Computed values

When non-polar orthorhombic (Pbcn) ZrO2 with N on 3.12% of the anion sites and Cl on 3.12% of the anion sites (stress-free, Zr32O60N2Cl2 cell) is calculated with r²SCAN+rVV10, the unit-cell volume per cation site is 37.38 Å³.